Within WC, ZrTaC2 (P4/mmm, No. 123) (remark: doubtful) is found to have a density of states within about 0.4 eV of the Fermi level of 0.285 states/eV per atom.
Within r²SCAN, O substituting for C in Nb2CAs MAX phase (P63/mmc) (1 in 8) is found to have a density of states within about 0.4 eV of the Fermi level of 0.376 states/eV per atom.
Within GGA-PBEsol, Mg2Cr2P2BrCl (Cmm2) is found to have a density of states within about 0.4 eV of the Fermi level of 0.375 states/eV per atom, a spin polarisation near the Fermi level of 98.61 %, a largest spin moment on one atom of 3.527 μB and an energy of mixing from MgCrPBr and MgCrPCl in the Pmm2 structure of 1.625 meV/atom.
A neutral iridium-on-copper antisite defect in IrCuAl4 (I422, No. 97) (supercell of 24 atoms) was studied in GGA-PBE, where its density of states within about 0.4 eV of the Fermi level equals 0.398 states/eV per atom.
Within GGA-PBEsol, Hf3Ru3BiAs2 (P3, No. 143) is found to have a density of states within about 0.4 eV of the Fermi level of 0.511 states/eV per atom.
AuSn4 (C2/c, No. 15) was studied in GGA-PBE, where its density of states within about 0.4 eV of the Fermi level equals 0.411 states/eV per atom.
A neutral Cu vacancy in CuRh2S4 (I41/amd) (28-atom cell) was studied in PW91 (remark: doubtful), where its density of states within about 0.4 eV of the Fermi level equals 0.602 states/eV per atom.
Within r²SCAN, a neutral silver-on-silicon antisite defect in SrAg2Si2 (I4/mmm, No. 139) (supercell of 25 atoms) is found to have a density of states within about 0.4 eV of the Fermi level of 0.311 states/eV per atom.
Tantalum-site hafnium (site 2 of 2) in Ta3Nb2 (C2/m, No. 12) (1 in every 15 substituted) was studied in LDA, where its density of states within about 0.4 eV of the Fermi level equals 1.277 states/eV per atom.
A neutral vacant tungsten site in tungsten mononitride (P6_3mc, No. 186) (supercell of 36 atoms) was studied in GGA-PBE, where its density of states within about 0.4 eV of the Fermi level equals 0.596 states/eV per atom.
Carbon-site arsenic (site 5 of 5) in Sn6C5Ge (P3m1, No. 156) (1 in every 15 substituted) was studied in r²SCAN, where its density of states within about 0.4 eV of the Fermi level equals 0.207 states/eV per atom.
Within r²SCAN, nickel cobalt sulfide (I4_1/amd, No. 141) is found to have a density of states within about 0.4 eV of the Fermi level of 0.496 states/eV per atom.
Cd4Se3S (Pm-3m, No. 221) was studied in RPBE+D3, where its density of states within about 0.4 eV of the Fermi level equals 0.123 states/eV per atom.
Within r²SCAN, gold-site silver in Mg5Au (R32, No. 155) (1 in every 4 substituted) (remark: doubtful) is found to have a density of states within about 0.4 eV of the Fermi level of 0.313 states/eV per atom.
A neutral vacant palladium site in PdSeS (Pca2_1, No. 29) (supercell of 24 atoms) was studied in rev-vdW-DF2, where its density of states within about 0.4 eV of the Fermi level equals 0.277 states/eV per atom.
Within r2SCAN+rVV10, a neutral silicon-on-tungsten antisite defect (next to 2 Ge and 8 Si) in W2GeSi3 (Pm, No. 6) (supercell of 24 atoms) is found to have a density of states within about 0.4 eV of the Fermi level of 0.279 states/eV per atom.
Within GGA-PBEsol, Pb substituting for In (site 3 of 3) in In7Bi (P-6m2) (7.14% Pb) (remark: doubtful: the k-mesh, or the interpolation on it, may be too coarse) is found to have a density of states within about 0.4 eV of the Fermi level of 0.457 states/eV per atom.
Si2GeC (P3m1, No. 156) was studied in GGA-PBEsol, where its density of states within about 0.4 eV of the Fermi level equals 0.219 states/eV per atom.
HfZrCSi (Pmc2_1, No. 26) was studied in optB88-vdW, where its density of states within about 0.4 eV of the Fermi level equals 0.294 states/eV per atom.
A neutral tungsten-on-ruthenium antisite defect (site 2 of 2) in WMoRu6 (P-6m2, No. 187) (supercell of 24 atoms) was studied in RPBE, where its density of states within about 0.4 eV of the Fermi level equals 0.916 states/eV per atom.
Within GGA-PBEsol, Pd2PtAu2Ag (Amm2, No. 38) is found to have a density of states within about 0.4 eV of the Fermi level of 0.597 states/eV per atom and an energy of mixing from Pt3Au2Ag and Pd3Au2Ag in the Amm2 structure of -0.030 meV/atom.
Within GFN1-xTB (tight binding), SnSi4C3Ge2 (P3m1, No. 156) is found to have a density of states within about 0.4 eV of the Fermi level of 0.112 states/eV per atom.
Within r²SCAN, tin-site bismuth in Pt3Sn (Cmmm, No. 65) ((110)-oriented, in-plane biaxial strain of -1.5%, 1 of 8 sites doped) is found to have a density of states within about 0.4 eV of the Fermi level of 0.338 states/eV per atom.
Within vdW-DF, copper-site iron in LiYCu4 (F-43m, No. 216) (1 in every 16 substituted) is found to have a density of states within about 0.4 eV of the Fermi level of 0.572 states/eV per atom, a spin polarisation near the Fermi level of -12.27 %, a net spin moment of the cell of 2.029 μB and a largest spin moment on one atom of 2.193 μB.